r²SCAN gives Hf$_{3}$TaN$_{5}$ (space group Cm, monoclinic) an atomic volume of 12.1 Å^3/atom.